Simulation summary

When an O atom (bonded to 1 In and 2 Ga; 3.18 Å from the defect) at an O vacancy (charge +2; the missing O was bonded to 1 In, 1 Ga and 2 Zn; nearest metals Ga at 2.2 Å, In at 2.4 Å, Zn at 2.7 Å, Zn at 2.9 Å and Ga at 3.3 Å) in a-InGaZnO₄ cooled at a rate of 270 × 10¹² K/s is calculated with r²SCAN (remark: not checked against measurements; a learned potential made the glass; without the cell's charged background, about 0.2 eV higher per unit of positive charge; with the core hole its sign may differ), the O 1s binding energy shift in the initial-state approximation, relative to the O mean in the pristine film is 0.36 eV and the ΔEB(O 1s, initial state) with respect to the same site in the defect-free cell is 0.36 eV.

When an O atom (bonded to 2 Ga and 1 Zn; 2.65 Å from the defect) at an O vacancy holding one H (charge +1; as H on metal; the missing O was bonded to 3 In and 1 Ga; nearest metals Ga at 2.1 Å, In at 2.2 Å, In at 2.3 Å, In at 2.6 Å and Zn at 3.6 Å) in a-In–Ga–Zn–O with cation ratio In:Ga:Zn = 3:2:1 is calculated with r²SCAN (remark: not checked against measurements; a learned potential made the glass; without the cell's charged background, about 0.2 eV higher per unit of positive charge; with the core hole its sign may differ), the O 1s binding energy shift in the initial-state approximation, relative to the O mean in the pristine film is -0.12 eV and the ΔEB(O 1s, initial state) with respect to the same site in the defect-free cell is 0.26 eV.

We ran r²SCAN on an O atom (bonded to 2 In and 2 Zn; 3.99 Å from the defect) at interstitial H (charge +1; as a hydroxyl; nearest metals Zn at 2.3 Å, In at 2.5 Å, Zn at 2.7 Å, Zn at 2.7 Å and Zn at 2.8 Å) in non-crystalline In-Zn oxide of metal composition In:Zn = 1:3 (remark: not checked against measurements; a learned potential made the glass; includes a lasting rearrangement of the glass; without the cell's charged background, about 0.2 eV higher per unit of positive charge; with the core hole its sign may differ) and found that its O 1s binding energy shift in the initial-state approximation, relative to the O mean in the pristine film is 0.30 eV and its ΔEB(O 1s, initial state) with respect to the same site in the defect-free cell is 0.18 eV.

When an O atom (bonded to 3 In; 3.98 Å from the defect) at interstitial H (charge -1; as H on metal; nearest metals Zn at 1.7 Å, Ga at 1.7 Å, Zn at 2.8 Å, Zn at 2.9 Å and Ga at 3.1 Å) in a-In–Ga–Zn–O with cation ratio In:Ga:Zn = 5:1:3 is calculated with r²SCAN (remark: not checked against measurements; a learned potential made the glass; usually not the lowest form at this charge; includes a lasting rearrangement of the glass; without the cell's charged background, about 0.2 eV higher per unit of positive charge; with the core hole its sign may differ), the O 1s binding energy shift in the initial-state approximation, relative to the O mean in the pristine film is -0.36 eV and the ΔEB(O 1s, initial state) with respect to the same site in the defect-free cell is -0.04 eV.